Calculated properties

According to r²SCAN, trigonal Ti2C (10-14) (R-3m, no. 166) has an E_vac − EF of 3.9 eV. According to r²SCAN, Tb2Co2In (010) (Cmmm, no. 65) has an E_vac − EF of 3.9 eV. According to r²SCAN, the (22-43) surface of C40 TiSi2 (P6222) has an E_vac − EF of 4.2 eV. Measurements on TiSi2 (Fddd) find a work function of 3.95 eV. At the r²SCAN level, the (107) surface of Tb3Ni4Si4 (Immm) (no spin) shows an E_vac − EF of 4.0 eV. At the r²SCAN level, YAgIn2 (041) (Cmcm, no. 63) shows an E_vac − EF of 3.9 eV. According to r²SCAN, Sc3InN2 (10-10) (P63/mmc, no. 194) has an E_vac − EF of 3.2 eV. At the r²SCAN level, Ni3RuSi2 (010) (Pmc21, no. 26) (spin-restricted) shows an E_vac − EF of 4.9 eV. According to r²SCAN, the (01-18) surface of Y2Zr2N3 (R-3m) has an E_vac − EF of 2.6 eV. According to r²SCAN, Fe2TiIn (110) (Fm-3m, no. 225) has an E_vac − EF of 4.3 eV. According to r2SCAN+rVV10, WRu3 (20-21) (P63/mmc, no. 194) has an E_vac − EF of 4.9 eV. At the r²SCAN level, Sc2ZrCo9 (01-12) (R-3m, no. 166) shows an E_vac − EF of 4.0 eV. According to r2SCAN+rVV10, La3Mg7In4 (121) (Immm, no. 71) has an E_vac − EF of 3.7 eV. According to r²SCAN, Fe8Ga2Si (20-1) (C2/m, no. 12) has an E_vac − EF of 4.6 eV. At the r²SCAN level, Lu3HfAs4 (201) (Cmmm, no. 65) shows an E_vac − EF of 3.6 eV. According to r²SCAN, the (331) surface of Heusler ScPd2Al (Fm-3m) has an E_vac − EF of 3.7 eV. At the r²SCAN level, the (11-3) surface of Ag2Au2In (C2/c) shows an E_vac − EF of 4.5 eV.